DFT results

B3LYP-D4/C-PCM predicts that the intermediate in the aqueous oxidation of the Ge-Si bond of GeH2(OH)-SiH3 (a cluster model of SiGe) by ClO⁻ (3 further explicit waters, etchant at 1 mol/L, multistep oxidation; at this point: adduct) has a length of the Ge–Si bond to the leaving group of 2.396 Å.